DFT results

HSE06 on r2SCAN+rVV10 geometries gives an unsupported (100) nanosheet comprising 6 cationic layers of m-HfO2 (P21/c) (adsorbate density 2 H2O/27 Å² on each face) (remark: not checked against measurements; sensitive to the arrangement of H; the k-mesh can miss a band edge) an ionisation energy (mean of both faces) of 7.94 eV, a mean electron affinity of the two faces of 2.10 eV and a theoretical bandgap (counting any surface states) of 5.84 eV.

HSE06 on r2SCAN+rVV10 geometries predicts that a free-standing (110) slab of tetragonal (P42/nmc) Hf0.5Zr0.5O2 with 6 cation layers (1 HCl adsorbed on each side of the slab per 26 Å² cell, Hf and Zr on alternating planes, indexed to a 3.6 × 3.6 × 5.2 Å bulk cell) (remark: not checked against measurements; it may have no barrier to the lower form; sensitive to the arrangement of H; only metastable; the k-mesh can miss a band edge) has an ionisation energy (mean of both faces) of 7.88 eV, a mean electron affinity of the two faces of 2.70 eV and a theoretical bandgap (counting any surface states) of 5.18 eV.

r2SCAN+rVV10 gives a free-standing (001) film of 6 cation layers cut from polar orthorhombic (Pca21) ZrO2 (polar axis c, at -1.5% biaxial strain, bare, faces named by its polarization as cut) (remark: not checked against measurements; the film left that phase as it relaxed, and what it became depends on the search; the k-mesh can miss a band edge) an ionization potential (IP) on the positive-polarization side of 7.59 eV, an ionization energy of the negative polar surface of 7.59 eV, an EA (positive polar face) of 3.67 eV, an electron affinity (negative polarization face) of 3.67 eV and a theoretical bandgap (counting any surface states) of 3.91 eV.